Computed values

At the optB88-vdW//r2SCAN+rVV10 level, the reaction C3H3N2* + H* → imidazole at a full inhibitor layer of imidazole (bound by imidazole + OH* → C3H3N2* + H2O; 3.3 per nm²) on a-HfO2 with an OH site density of 6.7 sites/nm² (1.19 nm² cell) (remark: r2SCAN+rVV10 missed its lab check on layers' densities and losses; one patch of a glass that a learned potential made) shows an activation barrier of 0.12 eV.